First-principles data

[PBE+U] EuFe10Mo2 [Immm, No. 71]: heat of formation = 0.1 eV/atom
[MACE-MPA-0+D3(BJ) (machine-learned potential)] Cs2Ag2SiGeO6 [C2]: heat of formation = -1.7 eV/atom